{"compound": "ion-pair production in the gas phase (e + VCl3(SH) → VCl2(SH)⁺ + Cl⁻ + e)", "method": "CCSD(T)//ωB97X-D3(BJ)", "remark": "not checked against measurements; some of this molecule's thresholds have a large triples correction; spin-contaminated", "reaction threshold energy from thermochemistry at 0 K [eV]": 8.66}
{"compound": "the gas-phase ion-pair formation e⁻ + Ge(SiH3)2 → Ge(SiH3)⁺ + SiH3⁻ + e⁻", "method": "ωB97M-V//ωB97X-D3(BJ)", "remark": "not checked against measurements", "reaction threshold energy from thermochemistry at 0 K [eV]": 8.49}
{"compound": "dissociative ionization of gas-phase SiHFCl by electron impact to give SiHF⁺ + Cl + 2e⁻", "method": "r2SCAN-D4//ωB97X-D3(BJ)", "remark": "not checked against measurements", "reaction threshold energy from thermochemistry at 0 K [eV]": 12.96}
{"compound": "gas-phase dissociative electron attachment e⁻ + GeHMe2Cl → GeMe2Cl + H⁻", "method": "B2GP-PLYP-D3(BJ)//ωB97X-D3(BJ)", "remark": "not checked against measurements", "reaction threshold energy from thermochemistry at 0 K [eV]": 2.96}
{"compound": "the gas-phase dissociative electron attachment e⁻ + Os(OH)2 → Os(OH) + OH⁻", "method": "r2SCAN-D4//ωB97X-D3(BJ)", "remark": "not checked against measurements; a ground state's spin is unsure", "reaction threshold energy from thermochemistry at 0 K [eV]": 2.75}
{"compound": "the gas-phase dissociative ionization e⁻ + RuOF3 → RuF3 + O⁺ + 2 e⁻", "method": "CCSD(T)//ωB97X-D3(BJ)", "remark": "not checked against measurements; some of this molecule's thresholds have a large triples correction", "reaction threshold energy from thermochemistry at 0 K [eV]": 17.55}
{"compound": "electron-attachment-induced fragmentation of vapor-phase InCl2(OH) into InCl(OH)⁻ and neutral Cl", "method": "CCSD(T)//ωB97X-D3(BJ)", "remark": "not checked against measurements", "reaction threshold energy from thermochemistry at 0 K [eV]": 0.73}
{"compound": "the gas-phase dissociative electron attachment e⁻ + MnMe(CO)2 → Mn(CO)2 + CH3⁻", "method": "PBE0-D3(BJ)//ωB97X-D3(BJ)", "remark": "not checked against measurements", "reaction threshold energy from thermochemistry at 0 K [eV]": 2.12}
{"compound": "gas-phase dissociative electron attachment e⁻ + BH2(SiMe3) → BH(SiMe3) + H⁻", "method": "ωB97M-V//ωB97X-D3(BJ)", "remark": "not checked against measurements", "reaction threshold energy from thermochemistry at 0 K [eV]": 3.54}
{"compound": "the gas-phase dissociative electron attachment e⁻ + Ge(OH)3 → Ge(OH)2⁻ + OH", "method": "CCSD(T)//ωB97X-D3(BJ)", "remark": "not checked against measurements", "reaction threshold energy from thermochemistry at 0 K [eV]": 2.03}
{"compound": "dissociative ionization of gas-phase CFBr2 by electron impact to give CFBr⁺ + Br + 2e⁻", "method": "r2SCAN-D4//ωB97X-D3(BJ)", "remark": "not checked against measurements", "reaction threshold energy from thermochemistry at 0 K [eV]": 11.78}
{"compound": "Zn⁺ production in the gas phase through e⁻ + ZnH → Zn⁺ + H + 2e⁻", "method": "ωB97M-V//ωB97X-D3(BJ)", "remark": "not checked against measurements", "reaction threshold energy from thermochemistry at 0 K [eV]": 10.33}
{"compound": "the gas-phase dissociative electron attachment e⁻ + XeF3 → XeF2⁻ + F", "method": "B2GP-PLYP-D3(BJ)//ωB97X-D3(BJ)", "remark": "not checked against measurements", "reaction threshold energy from thermochemistry at 0 K [eV]": -2.66}
{"compound": "the gas-phase dissociative electron attachment e⁻ + BCl(NH3) → B(NH3)⁻ (as loosely held pieces) + Cl", "method": "B2GP-PLYP-D3(BJ)//ωB97X-D3(BJ)", "remark": "not checked against measurements", "reaction threshold energy from thermochemistry at 0 K [eV]": 1.14}
{"compound": "dissociative ionization of gas-phase WCl3(OH) by electron impact to give WCl2(OH)⁺ + Cl + 2e⁻", "method": "PBE0-D3(BJ)//ωB97X-D3(BJ)", "remark": "not checked against measurements; a ground state's spin is unsure", "reaction threshold energy from thermochemistry at 0 K [eV]": 11.43}
{"compound": "dissociative electron attachment to gas-phase YBr3 yielding Br⁻ and YBr2", "method": "CCSD(T)//ωB97X-D3(BJ)", "remark": "not checked against measurements", "reaction threshold energy from thermochemistry at 0 K [eV]": 1.39}
{"compound": "the gas-phase ion-pair formation e⁻ + CClI → CCl⁺ + I⁻ + e⁻", "method": "ωB97M-V//ωB97X-D3(BJ)", "remark": "not checked against measurements", "reaction threshold energy from thermochemistry at 0 K [eV]": 7.69}
{"compound": "gas-phase dissociative ionization e⁻ + CuCp(PMe3) → Cu(PMe3)⁺ + Cp + 2 e⁻", "method": "PBE0-D3(BJ)//ωB97X-D3(BJ)", "remark": "not checked against measurements", "reaction threshold energy from thermochemistry at 0 K [eV]": 8.68}
{"compound": "gas-phase ion-pair formation e⁻ + GaMe(iBu) → Ga(iBu)⁺ + CH3⁻ + e⁻", "method": "ωB97M-V//ωB97X-D3(BJ)", "remark": "not checked against measurements", "reaction threshold energy from thermochemistry at 0 K [eV]": 8.58}
{"compound": "gas-phase ion-pair formation e⁻ + Al(OEt) → Al⁺ + OEt⁻ + e⁻", "method": "r2SCAN-D4//ωB97X-D3(BJ)", "remark": "not checked against measurements", "reaction threshold energy from thermochemistry at 0 K [eV]": 9.44}
{"compound": "the gas-phase ion-pair formation e⁻ + GaF2Cl → GaFCl⁺ + F⁻ + e⁻", "method": "ωB97M-V//ωB97X-D3(BJ)", "remark": "not checked against measurements", "reaction threshold energy from thermochemistry at 0 K [eV]": 10.41}
{"compound": "gas-phase dissociative ionization e⁻ + GeH2(py) → GeH(py) + H⁺ + 2 e⁻", "system": "py: pyridine", "method": "B2GP-PLYP-D3(BJ)//ωB97X-D3(BJ)", "remark": "not checked against measurements", "reaction threshold energy from thermochemistry at 0 K [eV]": 16.43}
{"compound": "electron-attachment-induced fragmentation of vapor-phase CFBrI2 into CBrI2⁻ and neutral F", "method": "PBE0-D3(BJ)//ωB97X-D3(BJ)", "remark": "not checked against measurements", "reaction threshold energy from thermochemistry at 0 K [eV]": 1.88}
{"compound": "gas-phase dissociative ionization e⁻ + ZnMe(SH) → ZnMe⁺ + SH + 2 e⁻", "method": "PBE0-D3(BJ)//ωB97X-D3(BJ)", "remark": "not checked against measurements", "reaction threshold energy from thermochemistry at 0 K [eV]": 10.95}
{"compound": "ion-pair production in the gas phase (e + InOBr → InBr⁺ + O⁻ + e)", "method": "r2SCAN-D4//ωB97X-D3(BJ)", "remark": "not checked against measurements", "reaction threshold energy from thermochemistry at 0 K [eV]": 10.09}
{"compound": "gas-phase ion-pair process e⁻ + PCl2(NCO) → PCl2⁺ + NCO⁻ + e⁻", "method": "ωB97M-V//ωB97X-D3(BJ)", "remark": "not checked against measurements", "reaction threshold energy from thermochemistry at 0 K [eV]": 8.60}
{"compound": "dissociative ionization of gas-phase WH5 by electron impact to give WH4⁺ + H + 2e⁻", "method": "CCSD(T)//ωB97X-D3(BJ)", "remark": "not checked against measurements", "reaction threshold energy from thermochemistry at 0 K [eV]": 11.27}
{"compound": "gas-phase dissociative ionization e⁻ + TaCl5(NCMe) → TaCl5 + MeCN⁺ + 2 e⁻", "system": "NCMe: acetonitrile", "method": "B2GP-PLYP-D3(BJ)//ωB97X-D3(BJ)", "remark": "not checked against measurements", "reaction threshold energy from thermochemistry at 0 K [eV]": 13.00}
{"compound": "gas-phase ion-pair formation e⁻ + CuCp(CNMe) → Cu(CNMe)⁺ + Cp⁻ + e⁻", "system": "CNMe: methyl isocyanide", "method": "r2SCAN-D4//ωB97X-D3(BJ)", "remark": "not checked against measurements", "reaction threshold energy from thermochemistry at 0 K [eV]": 7.92}
{"compound": "electron-impact cracking of CF3CH2OCF2CHF2 gas to CHF2CF2OCH2⁺ + CF3 + 2e⁻", "system": "parent molecule: 1,1,2,2-tetrafluoroethyl 2,2,2-trifluoroethyl ether", "method": "r2SCAN-D4//ωB97X-D3(BJ)", "reaction threshold energy from thermochemistry at 0 K [eV]": 11.69}
{"compound": "gas-phase dissociative electron attachment e⁻ + WCp(CO)2(NO) → W(CO)2(NO)⁻ + Cp", "method": "PBE0-D3(BJ)//ωB97X-D3(BJ)", "remark": "not checked against measurements; a ground state's spin is unsure", "reaction threshold energy from thermochemistry at 0 K [eV]": 3.73}
{"compound": "gas-phase ion-pair formation e⁻ + nBu → nPr⁺ (rearranged) + CH2⁻ + e⁻", "system": "parent molecule: butyl radical", "method": "PBE0-D3(BJ)//ωB97X-D3(BJ)", "remark": "not checked against measurements", "reaction threshold energy from thermochemistry at 0 K [eV]": 10.81}